DFT results

r2SCAN+rVV10, for the best-conducting or the mean polarisation run on Y2AsPo5 (Amm2) finished: lowest plasmon energy (best-conducting or mean polarization) = 15.29 eV
r2SCAN, for the best-conducting or the mean polarisation run on BaSr2Cu6Al3 (P-3m1) (remark: above a zero of ε1 at 3.14 eV that is too damped to count) finished: lowest plasmon energy (best-conducting or mean polarization) = 10.73 eV
r2SCAN+rVV10, for the best-conducting or the mean polarisation run on AuSn2P (R-3m) finished: lowest plasmon energy (best-conducting or mean polarization) = 15.86 eV
r2SCAN, for the best-conducting or the mean polarisation run on Th3CTe (Cmcm) finished: lowest plasmon energy (best-conducting or mean polarization) = 14.76 eV
PBEsol, for the best-conducting or the mean polarisation run on BaMg2Cd2 (I4/mmm), wavelength: 300, thickness: 10 finished: lowest plasmon energy (best-conducting or mean polarization) = 8.18 eV
r2SCAN+rVV10, for the best-conducting or the mean polarisation run on K2Ag3BH4 (P-3) finished: lowest plasmon energy (best-conducting or mean polarization) = 3.00 eV
r2SCAN, for the best-conducting or the mean polarisation run on Pd2TlIn (Fm-3m) finished: lowest plasmon energy (best-conducting or mean polarization) = 11.00 eV
r2SCAN, for the best-conducting or the mean polarisation run on YRu3B2 (P6/mmm) finished: lowest plasmon energy (best-conducting or mean polarization) = 12.26 eV
r2SCAN+rVV10, for the best-conducting or the mean polarisation run on Na2SrPdBi4 (P4/nmm), wavelength: 633, thickness: 10 finished: lowest plasmon energy (best-conducting or mean polarization) = 3.94 eV
r2SCAN, for the best-conducting or the mean polarisation run on ZrTiN2 (R-3m) (remark: above a zero of ε1 at 2.97 eV that is too damped to count) finished: lowest plasmon energy (best-conducting or mean polarization) = 15.10 eV
PBE, for the best-conducting or the mean polarisation run on MgPt2Al2 (P-3m1), wavelength: 633, thickness: 10 finished: lowest plasmon energy (best-conducting or mean polarization) = 15.91 eV
r2SCAN, for the best-conducting or the mean polarisation run on Li3Ag3H2 (R-3m) finished: lowest plasmon energy (best-conducting or mean polarization) = 3.20 eV